Q: What does vdW-DF3-opt2 give for KSSbSe (P21/m)?
A: The magnetic moment per atom is 0.0 Bohr magnetons per atom.

Q: What does HSE06 give for Fe4AlGeO8 (P21)?
A: The calculated bandgap energy is 1.2 eV.

Q: What does r²SCAN+U give for Cu3FLi4NiO7 (R3m)?
A: The magnetic moment per atom is 0.0 Bohr magnetons per atom.

Q: What does r²SCAN give for Be3N4W (Pmn21)?
A: The theoretical density is 6.23 g/cm³, the E_compound − E_competing phases is -10 meV/atom and the cohesive energy is 5.79 eV per atom.

Task: estimate the r²SCAN+rVV10 result for AsCuF7Sr (P21/c).
Answer: heat of formation -2.7 eV per atom

Q: What does r²SCAN+rVV10 give for Cu4SnTe4 (P1)?
A: The magnetic moment per atom is 0.0 Bohr magnetons per atom.

Q: What does the learned potential PET-MAD, at its own relaxed structure and not DFT's give for N3TaTi (R-3)?
A: The volume V after geometry optimisation with a machine-learned force field is 10.94 Å³ per atom, the MLIP formation energy (MLIP-relaxed structures) is -1.405 eV per atom and the ΔE_MLIP vs. competing phases (all phases MLIP-relaxed) is 72 meV/atom.

Task: estimate the r²SCAN+rVV10 result for NbMoMn3P5 (Pmc21).
Answer: heat of formation -0.7 eV per atom